RhRb2Br2F4 [I4/mmm] by r2SCAN shifted to the HSE06 gap -> real part of the refractive index at 589 nm with the electric field perpendicular to c 1.73, refractive index n in the crystallographic c direction at λ = 589 nm 2.21
Na4HF3 [Pm-3m] by r²SCAN -> EFG Vzz (H) 0.00 ×10²¹ V/m², EFG Vzz (F) 0.032 ×10²¹ V/m², asymmetry parameter η of the F EFG tensor 0.00
Sn2La5P2 [Cmce] by r2SCAN+rVV10 -> ε″ (interband, 0.5 eV) 48, ε″ (interband, 0.75 eV) 28, ε″ (interband, 1 eV) 17, ε″ (interband, 1.25 eV) 13, ε″ (interband, 1.5 eV) 12, ε″ (interband, 2 eV) 12
ordered Zr3In0.25Al0.75 [P4/mmm] by r²SCAN -> mean Zr Bader volume 19.9 Å³, mean In Bader volume 28.3 Å³, mean Al Bader volume 24.5 Å³
Sr3RuC4 [C2/m] by r²SCAN -> lightness in the CIE L*a*b* color space 69, a* (CIELAB colour) -4, CIELAB b* 8, CIE 1976 a,b chroma 9
Mn2NiTl3Cl9 [P-3m1] by r2SCAN+U -> Mn 3d-band center vs. VBM (occupied states) -2.41 eV, number of 3p electrons per chlorine atom in filled states 5.6, Cl 3p-band center vs. VBM (occupied states) -1.74 eV
Pd2SnSb [P-6m2] by r²SCAN -> formation energy per atom -0.47 eV per atom
PtNi2Ge [I4/mcm] by r²SCAN -> optical dielectric constant (real part, 633 nm) -8.0, imaginary dielectric function ε2(633 nm) 32
Pt9TaTi2 [P4/mmm] by r²SCAN -> Fermi-level DOS including spin-orbit effects 0.65 per eV per atom, cohesive energy including spin-orbit coupling 6.06 eV per atom
W3Ca3N5 [P-1] by r²SCAN -> bulk modulus B 116 GPa
monoclinic zinc tungstate by r²SCAN -> valence-band separation Ev1 − Ev2 0.04 eV
AuAt [C2/m] by HSE06 -> calculated bandgap energy 1.10 eV